1. orthorhombic Al₂Ca₅Sb₆ in Pbam, orthorhombic: r2SCAN+rVV10 electron effective mass m_e* along the b direction 0.25 m_e, electron m* (∥ c) 0.28 m_e, electron mass parallel to the a-axis 4.1 m_e
2. trigonal PaLi₂I₆ in P3̄1c, trigonal: r2SCAN+rVV10 distance to the convex hull 0.0 meV per atom, E_coh 3.36 eV per atom, mass density 5.09 g cm⁻³, ΔE_f with SOC -1.251 eV per atom
3. tetragonal Rb₂TeI₂Br₄ in I4/m, tetragonal: r2SCAN+rVV10 heat of formation -1.08 eV per atom
4. orthorhombic BiPd₃ in Pmmn, orthorhombic: r²SCAN per-atom electron population of the occupied Pd(4d) states 9.4, barycentre of the filled part of the Pd 4d band referenced to the Fermi energy -2.63 eV, per-atom electron population of the occupied Bi(6s) states 1.7, barycentre of the filled part of the Bi 6s band referenced to the Fermi energy -11.22 eV, per-atom electron population of the occupied Bi(6p) states 3.0, barycentre of the filled part of the Bi 6p band referenced to the Fermi energy -4.23 eV
5. Ta4W3Pt in Pmmm: r²SCAN imaginary dielectric function ε_2 (interband only) at 0.5 eV 75, imaginary dielectric function ε_2 (interband only) at 0.75 eV 53, imaginary dielectric function ε_2 (interband only) at 1 eV 48, imaginary dielectric function ε_2 (interband only) at 1.25 eV 47, imaginary dielectric function ε_2 (interband only) at 1.5 eV 44, imaginary dielectric function ε_2 (interband only) at 2 eV 30
6. orthorhombic NaBO₄H₄ in P2₁2₁2₁, orthorhombic: r²SCAN slope of E_g versus pressure 122 meV/GPa, computed dE_g/d ln V -4.47 eV, computed slope of the minimum direct gap vs. ln(V/V_0) -4.65 eV, bulk modulus (K) 36.7 GPa
7. tetragonal ReCuO₄ in I4₁cd, tetragonal: r²SCAN heat of formation -1.43 eV per atom
8. monoclinic C₄H₂₀N₄O₆P₂Zn in P2₁/c, monoclinic: r2SCAN+rVV10 hole mass 14° off the ab-plane normal 1.3 m_e, valence-band hole effective mass at an angle of 14° to a 4.3 m_e
9. monoclinic FeNiS₄ in P2₁/c, monoclinic: r²SCAN m_h* along b 1.1 m_e, effective mass of holes at an angle of 17° to [101̄] 1.3 m_e, effective mass of holes at an angle of 17° to [101] 2.4 m_e
10. tetragonal Sc₄AsTe₃ in I4/mmm, tetragonal: r²SCAN imaginary dielectric function ε_2 (interband only) at 3 eV 8.0, imaginary dielectric function ε_2 (interband only) at 5 eV 8.2
11. CsRb3Os2O8 in P-3m1: r²SCAN mean Cs Bader volume 34.7 Å^3, mean Rb Bader volume 28.5 Å^3, mean Os Bader volume 14.7 Å^3, mean O Bader volume 19.5 Å^3
12. orthorhombic Al₃Pd₄Y₂ in Cmce, orthorhombic: r²SCAN atomic volume 17.9 Å³/atom
13. cubic Pd₂CuS₄ in Fd3̄m, cubic: r²SCAN Cu 3d PDOS at E_F (states/eV/Cu atom) 0.20, Pd 4d PDOS at E_F (states/eV/Pd atom) 0.72, S 3p PDOS at E_F (states/eV/S atom) 0.51
14. orthorhombic Au₃Ba₃As₂ in Cmcm, orthorhombic: r2SCAN+rVV10 ħω_p (intraband, unscreened) 1.43 eV, unscreened plasma energy (minimum over polarisation directions) 0.60 eV, lowest plasmon energy 10.63 eV, percentage of solar radiation absorbed by an opaque slab 60 %, T_lum (film thickness 10 nm) 32 %, width of the hyperbolic region 0.13 eV
15. rhombohedral IrAlF₆ in R3̄, rhombohedral: r²SCAN in-plane electron effective mass m*_ab 6.0 m_e, electron m* (∥ c) 2.9 m_e
16. triclinic C₁₆H₃₀Al₂N₂O₂ in P1̄, triclinic: r2SCAN + SOC E_g (r2SCAN+SOC) 2.80 eV
17. monoclinic Sb₂F₇ in P2₁/m, monoclinic: r2SCAN+rVV10 valence-band hole effective mass at an angle of 4° to a 1.4 m_e, m_h* along b 4.1 m_e, hole mass 4° off the ab-plane normal 4.6 m_e
18. tetragonal Zn₅CuTi₂ in I4/mmm, tetragonal: r²SCAN intensity reflection coefficient at 450 nm 52 %, intensity reflection coefficient at 550 nm 54 %, intensity reflection coefficient at 633 nm 51 %, intensity reflection coefficient at 650 nm 50 %
19. RbNi(CN)2Cl in I4/mmm: r²SCAN EFG tensor eigenvalue V_zz for N -5.79 ×10²¹ V/m², quadrupole asymmetry parameter for nitrogen 0.17, absolute value of eQV_zz/h at the nitrogen nucleus 2.86 MHz, highest NQR transition frequency for N 2.27 MHz, EFG tensor eigenvalue V_zz for Cl 8.09 ×10²¹ V/m², quadrupole asymmetry parameter for chlorine 0.00
20. orthorhombic Ca₃Li₂Cl₈ in Cmce, orthorhombic: r2SCAN+rVV10 shifted to the HSE06 gap refractive index n along [100] at λ = 589 nm 1.67, real part of the refractive index for E ∥ b at 589 nm 1.65, refractive index n in the crystallographic c direction at λ = 589 nm 1.66
21. triclinic C₁₀H₁₅Cl₂N₃Zn in P1̄, triclinic: r2SCAN+rVV10 mean N Bader volume 12.3 Å^3, mean H Bader volume 6.5 Å^3, mean Zn Bader volume 11.1 Å^3, mean C Bader volume 9.3 Å^3, mean Cl Bader volume 33.2 Å^3
22. triclinic C₁₈H₂₈N₄O₂S₂Si in P1̄, triclinic: r2SCAN+rVV10 single-crystal elastic constant C44 8.3 GPa, single-crystal elastic constant C55 9.4 GPa, single-crystal elastic constant C66 8.9 GPa, single-crystal elastic constant C14 0.2 GPa, single-crystal elastic constant C15 -0.1 GPa, single-crystal elastic constant C16 1.7 GPa
23. monoclinic La₅Te₅S₂ in C2/m, monoclinic: r2SCAN+rVV10 single-crystal elastic constant C46 -4.6 GPa
24. tetragonal RhNi₂ScB in P4/mmm, tetragonal: r²SCAN real part of the dielectric function at 633 nm 2.0, imaginary part of the dielectric function at 633 nm 28
25. tetragonal MoTi₄N₄ in I4/m, tetragonal: r²SCAN single-crystal elastic constant C16 27.1 GPa
26. orthorhombic Ag₅Pd₅Sr₂ in Pmmm, orthorhombic: r²SCAN ω_p 4.28 eV, rms Fermi velocity ⟨v_F²⟩^(1/2) 7.48 ×10⁵ m/s, λ × ρ_0 21.1 ×10⁻¹⁶ Ω m², smallest intraband plasma frequency 3.76 eV, largest principal value of ω_p 5.14 eV, best-axis ρλ 16.4 ×10⁻¹⁶ Ω m²
27. BaMo3(BO3)4 in C2: r2SCAN+U CBM effective mass 4.50 m_e
28. triclinic C₁₈H₁₄Cl₂N₂O₂ in P1̄, triclinic: r2SCAN + SOC spin splitting of the valence band 0.00 meV, k-linear spin-splitting coefficient of the valence band 0.00 eV Å, SOC-induced conduction-band spin splitting 0.00 meV, k-linear conduction-band spin-splitting coefficient 0.00 eV Å
29. triclinic Ir₃CuBa₂O₁₂ in P1̄, triclinic: r2SCAN+U Ba 5d PDOS at E_F (states/eV/Ba atom) 0.053, Cu 3d PDOS at E_F (states/eV/Cu atom) 0.10, Ir 5d PDOS at E_F (states/eV/Ir atom) 0.80, O 2p PDOS at E_F (states/eV/O atom) 0.23
30. tetragonal PtNiLa₂N in P4/mmm, tetragonal: r²SCAN σ_abs/V for a small spherical nanoparticle in water at λ = 400–700 nm 19 μm²/μm³, σ_abs/V for a small spherical nanoparticle in water at λ = 700–1350 nm 8.0 μm²/μm³
31. cubic IrRuMnTa in F4̄3m, cubic: r2SCAN + SOC m_orb(Mn) for M ∥ a 0.025 μ_B, m_orb(Ru) for M ∥ a 0.014 μ_B, m_orb(Ir) for M ∥ a 0.033 μ_B
32. cubic U₃BaCs₄S₁₂ in Im3̄m, cubic: r2SCAN+rVV10 VBM-referenced center of mass of the occupied U 5f partial DOS -1.51 eV, per-atom electron population of the occupied S(3p) states 4.5, VBM-referenced center of mass of the occupied S 3p partial DOS -1.90 eV